First-principles data

Formula & Space group & Theory & Calculated minimum direct band gap [eV] & Calculated band gap with SOC [eV] \\
\hline
tin niobium oxide (SnNbO$_4$) & Cm, No. 8 & HSE06 hybrid DFT & 2.32 & 1.89 \\